Computed values

## amorphous phase of InGaZnO4 (270 K/ps quench), Zn atom (neighbours O at 1.94, 2.07 and 2.08 Å; nearest metal In at 2.82 Å; 1.66 Å from the defect) with the most spin in its sphere at an O vacancy with one H 3.0 Å away (charge 0; as H on metal; the missing O was bonded to 1 In, 1 Ga and 1 Zn; the metals nearest to the vacant site are Zn at 1.7 Å, In at 2.1 Å, Ga at 2.5 Å, Zn at 3.2 Å and Zn at 3.5 Å)
r²SCAN results
remark: a learned potential made the glass; this form is never the stable one in HSE06
net s spin on the atom (in its PAW sphere): 0.088 electrons
net p spin on the atom (in its PAW sphere): 0.060 electrons
net d spin on the atom (in its PAW sphere): 0.000 electrons

## a-Ga2O3, Ga atom (neighbours O at 1.88, 1.89 and 1.90 Å; nearest metal Ga at 3.03 Å; 2.27 Å from the defect) with the most spin in its sphere at an O vacancy holding one H (charge 0; as H on metal; the missing O was bonded to 3 Ga; nearest metals Ga at 1.9 Å, Ga at 2.1 Å, Ga at 2.3 Å, Ga at 3.1 Å and Ga at 3.1 Å)
r²SCAN results
remark: a learned potential made the glass; this form is never the stable one in HSE06
net s spin on the atom (in its PAW sphere): 0.183 electrons
net p spin on the atom (in its PAW sphere): 0.097 electrons
net d spin on the atom (in its PAW sphere): 0.008 electrons

## a-GaZnO (Ga:Zn = 5:1), Zn atom (neighbours O at 1.96, 1.98, 2.01 and 2.03 Å; nearest metal Zn at 3.06 Å; 2.44 Å from the defect) at interstitial H (charge 0; as unbonded H; nearest metals Zn at 2.4 Å, Ga at 2.6 Å, Ga at 2.7 Å, Ga at 2.7 Å and Ga at 2.8 Å)
r²SCAN results
remark: a learned potential made the glass; this form is never the stable one in HSE06
net s spin on the atom (in its PAW sphere): -0.003 electrons
net p spin on the atom (in its PAW sphere): -0.003 electrons
net d spin on the atom (in its PAW sphere): 0.002 electrons